Simulation summary

Task: estimate the DFT-LDA result for a (010)-oriented GaAlBAs3 surface [Imm2] (11.3 Å film) (remark: doubtful: it includes the strain energy of another functional's geometry).
Answer: surface energy σ 0.84 J/m2

Task: estimate the r2SCAN meta-GGA result for a (100)-oriented Mo3CoNi2Si3 surface [Imm2] (3.7 Å film).
Answer: surface energy σ 1.84 J/m2

Task: estimate the PET-OMat-S (machine-learned potential) result for the (010) surface of SrPdNiAl5 [Imm2] (10.8 Å film).
Answer: surface energy σ 1.11 J/m2

Q: What does optPBE-vdW give for a (11-20)-oriented BaPt2In surface [P63/mmc] (11.6 Å film) (remark: doubtful: it includes the strain energy of another functional's geometry)?
A: The surface energy σ is 0.85 J/m2.

Task: estimate the HSE03 result for a (101)-oriented BaSc4Al5 surface [P4/mmm] (13.6 Å film) (remark: doubtful: it includes the strain energy of another functional's geometry).
Answer: surface energy σ 1.21 J/m2

Task: estimate the r²SCAN+D3(BJ)-ATM result for the (001) surface of HfTi2Sb [Cmcm] (7.8 Å film).
Answer: surface energy σ 2.10 J/m2

Task: estimate the optB88-vdW result for the (100) surface of TiIrAu [C2/m] (4.4 Å film) (remark: doubtful: it includes the strain energy of another functional's geometry).
Answer: surface energy σ 1.92 J/m2

Task: estimate the DFT (PBEsol) result for a (10-11)-oriented Y4Rh2Au surface [R-3m] (4.1 Å film).
Answer: surface energy σ 1.15 J/m2